Formula	Symmetry	Functional	Remark	Result
orthorhombic InHgBa3	Cmcm, No. 63	r²SCAN+rVV10	-	elongation of the equilibrium crystal shape 1.01; flatness of the Wulff polyhedron 1.7; area fraction of the dominant facet family in the Wulff shape 38 %; average surface energy γ_avg of the Wulff particle 0.45 J/m2; 5 nm particle formation energy -0.327 eV per atom; ECS sphericity 0.87
rhombohedral PdBa4O6	R-3c, No. 167	DFT-r2SCAN	-	elongation of the equilibrium crystal shape 1.37; flatness of the Wulff polyhedron 1; area fraction of the dominant facet family in the Wulff shape 47 %; average surface energy γ_avg of the Wulff particle 0.78 J/m2; 5 nm particle formation energy -2.205 eV per atom; ECS sphericity 0.92
tetragonal Co5Ta4	I4/mmm, No. 139	DFT-r2SCAN	-	elongation of the equilibrium crystal shape 1; flatness of the Wulff polyhedron 1.01; area fraction of the dominant facet family in the Wulff shape 52 %; average surface energy γ_avg of the Wulff particle 2.68 J/m2; 5 nm particle formation energy 0.235 eV per atom; ECS sphericity 0.95
Zr2Sb	I4/mmm	DFT-r2SCAN	-	elongation of the equilibrium crystal shape 1; flatness of the Wulff polyhedron 1; area fraction of the dominant facet family in the Wulff shape 60 %; average surface energy γ_avg of the Wulff particle 1.33 J/m2; 5 nm particle formation energy -0.498 eV per atom; ECS sphericity 0.92
monoclinic Bi2Ni3S2	C2/m, No. 12	r²SCAN+rVV10	-	elongation of the equilibrium crystal shape 1.13; flatness of the Wulff polyhedron 1.7; area fraction of the dominant facet family in the Wulff shape 37 %; average surface energy γ_avg of the Wulff particle 0.687 J/m2; 5 nm particle formation energy -0.231 eV per atom; ECS sphericity 0.88
orthorhombic WCrO4	Cmmm, No. 65	DFT-r2SCAN	-	elongation of the equilibrium crystal shape 1.3; flatness of the Wulff polyhedron 1.08; area fraction of the dominant facet family in the Wulff shape 42 %; average surface energy γ_avg of the Wulff particle 1.15 J/m2; 5 nm particle formation energy -2.207 eV per atom; ECS sphericity 0.91
orthorhombic Rh4Mo3	Immm, No. 71	DFT-r2SCAN	-	elongation of the equilibrium crystal shape 1.03; flatness of the Wulff polyhedron 1.05; average surface energy γ_avg of the Wulff particle 2.61 J/m2; 5 nm particle formation energy 0.125 eV per atom; ECS sphericity 0.94
Pt8Te	I4/mmm	DFT-r2SCAN	with most of the surface rearranged	elongation of the equilibrium crystal shape 1; flatness of the Wulff polyhedron 1.04; area fraction of the dominant facet family in the Wulff shape 48.8 %; average surface energy γ_avg of the Wulff particle 1.03 J/m2; 5 nm particle formation energy 0.164 eV per atom; ECS sphericity 0.94
monoclinic SnHgAg2TeSe3	Cm, No. 8	r²SCAN+rVV10	with most of the surface rearranged	elongation of the equilibrium crystal shape 1.02; flatness of the Wulff polyhedron 1.12; area fraction of the dominant facet family in the Wulff shape 31 %; average surface energy γ_avg of the Wulff particle 0.367 J/m2; 5 nm particle formation energy -0.141 eV per atom; ECS sphericity 0.92
monoclinic Ir3NiO6	P2/m, No. 10	DFT-r2SCAN	-	elongation of the equilibrium crystal shape 1.18; flatness of the Wulff polyhedron 1.13; average surface energy γ_avg of the Wulff particle 1.485 J/m2; 5 nm particle formation energy -0.661 eV per atom
tetragonal AlTc2Zr3	P4/mmm, No. 123	DFT-r2SCAN	-	elongation of the equilibrium crystal shape 1; flatness of the Wulff polyhedron 1.22; average surface energy γ_avg of the Wulff particle 2.15 J/m2; 5 nm particle formation energy -0.190 eV per atom; ECS sphericity 0.95
NiIrP	F-43m	DFT-r2SCAN	-	elongation of the equilibrium crystal shape 1; flatness of the Wulff polyhedron 1; area fraction of the dominant facet family in the Wulff shape 37 %; average surface energy γ_avg of the Wulff particle 1.585 J/m2; 5 nm particle formation energy -0.361 eV per atom; ECS sphericity 0.97
orthorhombic IrCuO4	Cmmm, No. 65	DFT-r2SCAN	-	elongation of the equilibrium crystal shape 1.15; flatness of the Wulff polyhedron 1.66; area fraction of the dominant facet family in the Wulff shape 42 %; average surface energy γ_avg of the Wulff particle 0.952 J/m2; 5 nm particle formation energy -0.655 eV per atom
tetragonal Zr3Te	I-4, No. 82	r²SCAN+rVV10	-	elongation of the equilibrium crystal shape 1; flatness of the Wulff polyhedron 1.106; area fraction of the dominant facet family in the Wulff shape 27 %; average surface energy γ_avg of the Wulff particle 1.58 J/m2; 5 nm particle formation energy -0.323 eV per atom; ECS sphericity 0.97
orthorhombic Ni6La12O25	C222, No. 21	DFT-r2SCAN	with most of the surface rearranged	elongation of the equilibrium crystal shape 1.06; flatness of the Wulff polyhedron 1.058; average surface energy γ_avg of the Wulff particle 1.13 J/m2; 5 nm particle formation energy -2.803 eV per atom; ECS sphericity 0.94
Ti5Mn4In	P4/mmm	DFT-r2SCAN	-	elongation of the equilibrium crystal shape 1; flatness of the Wulff polyhedron 1.25
CaLa3Te4	Cmmm	r²SCAN+rVV10	-	elongation of the equilibrium crystal shape 1.05; flatness of the Wulff polyhedron 1.007; average surface energy γ_avg of the Wulff particle 0.56 J/m2; 5 nm particle formation energy -1.666 eV per atom; ECS sphericity 0.81
orthorhombic Hf3P2	Pnma, No. 62	DFT-r2SCAN	-	elongation of the equilibrium crystal shape 1.07; flatness of the Wulff polyhedron 1.017; area fraction of the dominant facet family in the Wulff shape 26 %; average surface energy γ_avg of the Wulff particle 1.82 J/m2; 5 nm particle formation energy -1.004 eV per atom; ECS sphericity 0.95
monoclinic V2Ta2C3	C2/m, No. 12	DFT-r2SCAN	-	elongation of the equilibrium crystal shape 1.03; flatness of the Wulff polyhedron 1.04; area fraction of the dominant facet family in the Wulff shape 65 %; average surface energy γ_avg of the Wulff particle 2.18 J/m2; 5 nm particle formation energy -0.463 eV per atom; ECS sphericity 0.84
tetragonal CrNb2B2	P4/mbm, No. 127	DFT-r2SCAN	-	elongation of the equilibrium crystal shape 1.01; flatness of the Wulff polyhedron 1; area fraction of the dominant facet family in the Wulff shape 32.8 %; average surface energy γ_avg of the Wulff particle 3.28 J/m2; 5 nm particle formation energy -0.367 eV per atom; ECS sphericity 0.97
monoclinic CdAg3F6	P21/c, No. 14	r²SCAN+rVV10	-	elongation of the equilibrium crystal shape 1.012; flatness of the Wulff polyhedron 1.16; area fraction of the dominant facet family in the Wulff shape 25 %; average surface energy γ_avg of the Wulff particle 0.57 J/m2; 5 nm particle formation energy -1.522 eV per atom
hexagonal WB4 (tungsten tetraboride)	P63/mmc, No. 194	DFT-r2SCAN	-	elongation of the equilibrium crystal shape 1.37; flatness of the Wulff polyhedron 1; area fraction of the dominant facet family in the Wulff shape 45 %; average surface energy γ_avg of the Wulff particle 3.22 J/m2; 5 nm particle formation energy -0.028 eV per atom; ECS sphericity 0.93
tetragonal MnMgGe	P4/nmm, No. 129	DFT-r2SCAN	-	elongation of the equilibrium crystal shape 1; flatness of the Wulff polyhedron 1.2; area fraction of the dominant facet family in the Wulff shape 44 %; average surface energy γ_avg of the Wulff particle 0.978 J/m2; 5 nm particle formation energy -0.164 eV per atom; ECS sphericity 0.93
Y4IrGa3	Pmm2	DFT-r2SCAN	-	elongation of the equilibrium crystal shape 1.06; flatness of the Wulff polyhedron 1.24; area fraction of the dominant facet family in the Wulff shape 46 %; average surface energy γ_avg of the Wulff particle 1.10 J/m2; 5 nm particle formation energy -0.562 eV per atom; ECS sphericity 0.90